According to HSE06 on r2SCAN geometries, interstitial H (charge 0; as H on metal; nearest metals Zn at 1.7 Å, Zn at 2.0 Å, Zn at 2.5 Å, In at 2.6 Å and Zn at 3.0 Å) in amorphous indium gallium zinc oxide with an atomic ratio of In:Ga:Zn = 5:1:6 (remark: not checked against measurements; a learned potential made the glass; the structure isn't a minimum in HSE06; this form is never the stable one in HSE06) has a standard deviation of the whole ESR pattern from In, Ga and H hyperfine splittings of 16.2 mT, a standard deviation of the whole ESR pattern from In, Ga and H hyperfine splittings (without the nucleus that adds most) of 9.3 mT and a participation ratio of the spin (as a share of a cell of about 160 atoms) of 0.044.
At the rev-vdW-DF2 level, an ordered monolayer of the amine C8H19N (R-NH2 → RNH2*, R = octyl) on bare TiN(100) (3.2 molecules per nm², 2 per cell) (remark: not checked against measurements) shows a reaction energy per molecule (from the uncoated surface and the gas, negative if favourable) of -1.50 eV, a reaction energy per area (from the uncoated surface and the gas, negative if favourable) of -4.8 eV/nm² and a work function of the uncoated surface of 3.19 eV.
At the rev-vdW-DF2 level, *Mo(C<sub>2</sub>H<sub>5</sub>)F → *Mo(C<sub>2</sub>H<sub>5</sub>) + *F over Mo(110) shows a Mo-F distance in the transition state (breaking bond) of 2.78 Å, a magnitude of the transition state's imaginary frequency (rigid slab) of 161 cm-1, a net Bader charge on the adsorbate in the transition state of -0.77 e and a zero-point correction to the forward barrier of -0.02 eV.
At the scalar-relativistic r2SCAN level, the B + Lu system (two neutral atoms in free space) (lowest electronic state found, spin-unrestricted) shows a net number of unpaired spins (1.6 Å apart) of 0.00 and a net number of unpaired spins (1.8 Å apart) of 4.
According to ωB97M-V//ωB97X-D3(BJ), the gas-phase dissociative ionization e⁻ + InCl3(PMe3) → InCl2(PMe3)⁺ + Cl + 2 e⁻ (remark: not checked against measurements) has a thermochemical threshold energy at 0 K of 10.39 eV.
According to PBE0-D4//rev-vdW-DF2, gaseous Zn2(C6H12NS2)4 in the saturated vapor over solid Zn2(C6H12NS2)4 (C6H12NS2 has SMILES CCN(C(=S)[S-])C(C)C) (molecular crystal, space group P21/c, 2 formula units per primitive cell) (remark: the same calculation in rev-vdW-DF2 missed its lab check on differences between like compounds; melting and decomposition are ignored; this method overstates metal-organics' vapor pressures, on average over tenfold) has a mole fraction (at the temperature where the vapor pressure is 1 Torr) of 2.5e-06.
According to r2SCAN+rVV10, wurtzite Ga<sub>0.75</sub>Sc<sub>0.25</sub>N doped with 16.7% Y on the cation sites (stress-free, one quasi-random Ga28Sc12Y8N48 cell, uniform polarization reversal through the layered hexagonal structure) (remark: this method missed its lab check; real films switch at far lower fields) has an intrinsic coercive field from the path's steepest slope (forward) of 16.4 MV/cm and an intrinsic coercive field from the path's steepest slope (backward) of 17.3 MV/cm.
At the RPBE//rev-vdW-DF2 level, atomic F adsorbed on Si-terminated NbSi2(10-12) (remark: the same calculation in rev-vdW-DF2 missed its lab check on binding energies) shows a harmonic free energy of adsorption at 10 Pa (200 °C) of -3.60 eV, a harmonic free energy of adsorption at 10 Pa (300 °C) of -3.39 eV and a harmonic free energy of adsorption at 10 Pa (400 °C) of -3.18 eV.
According to DFT (PBEsol), Y-doped m-Hf<sub>0.5</sub>Zr<sub>0.5</sub>O<sub>2</sub> (P21/c), 6.25 cat% Y, with 1.56% compensating O vacancies (clamped to the polar phase's (111) plane at +3% biaxial strain, in its own lowest orientation, one quasi-random Hf15Zr15Y2O63 cell) (remark: not checked against measurements) has a mean static permittivity (at fixed strain) of 20.4, a static permittivity normal to the film (at fixed strain, with its long axis at about 55° to the film's normal, its twofold axis at about 55° to the film's normal and the normal within its obtuse angle) of 20.3, a mean optical permittivity of 5.16, a lowest principal static permittivity (at fixed strain) of 16.9, a middle principal static permittivity (at fixed strain) of 21.4 and a highest principal static permittivity (at fixed strain) of 22.9.
According to dielectric-dependent range-separated hybrid r2SCAN, O_ad on free-standing ML SnO (remark: one charge is never the lowest in HSE06 (negative U); such values missed their lab check) has a transition level above valence band (+2/+1) of 1.41 eV, a transition level below conduction band (+2/+1) of 4.21 eV, a transition level relative to the vacuum level (+2/+1) of -5.64 eV, a transition level above valence band (+1/0) of 1.40 eV, a transition level below conduction band (+1/0) of 4.22 eV and a transition level relative to the vacuum level (+1/0) of -5.65 eV.
At the HSE06 hybrid DFT level, an N dangling bond (backed by two Si) with added H near the interface of SiO2 on Si3N4 (2.9 Å into the amorphous Si3N4 from interface 2) (remark: one site in one model; shallow levels aren't counted; a lower structure may be missing) shows a stable charge across the gap of amorphous Si3N4 of 0.00 e.
At the optB88-vdW//rev-vdW-DF2 level, the dissociation AlH<sub>2</sub>(Me-amd)* → AlH<sub>2</sub>* + Me-amd* on the Rh(111) surface (Me-amd: N,N'-dimethylacetamidinate) (remark: the same calculation in rev-vdW-DF2 missed its lab check; a bond is so stretched that an adsorbate may be little more than its pieces) shows an activation barrier from the adsorbed reactant of 0.66 eV.